{"formula": "ordered Si0.5Ge0.5", "sg": "#8", "case": "uniaxial strain ∥ [100]: -3%", "xc": "Tersoff (force field)", "elastic strain energy [meV atom⁻¹]": 7.224, "applied uniaxial stress (σ > 0 for tension) [GPa]": -3.216}
{"formula": "Cu2TeSe", "sg": "P3m1", "xc": "MACE-MPA-0 (machine-learned potential)", "remark": "without LO-TO splitting", "highest optical phonon frequency at Γ [cm⁻¹]": 214}